| compound | system | functional | remark | result |
|---|---|---|---|---|
| amorphous In-Ga-Zn oxide (In:Ga:Zn = 3:2:1) | O atom (bonded to 1 In and 2 Ga; 3.68 Å from the defect) at an O vacancy (charge 0; the missing O was bonded to 1 In and 2 Ga; nearest metals In at 1.7 Å, Ga at 1.8 Å, Ga at 2.6 Å, Ga at 3.1 Å and In at 3.8 Å) | LAK on r2SCAN geometries | such values missed their lab check; a learned potential made the glass | ¹⁷O C_Q 4.79 MHz |
| Ge(111) with 100% of its topmost atoms present as Ge–H (one H each) | band of the skeletal bend at Mo bonded to Cl, Ge and two O (one mode per cell) at the reacting site after the step Ge-H* + MoO2Cl2 → Ge-MoO2Cl* + HCl, 1.2 nm² cell | r2SCAN+rVV10 | not checked against measurements; the product may have lower forms | IR intensity per cell from the dynamic dipole normal to the surface 1.5 km/mol |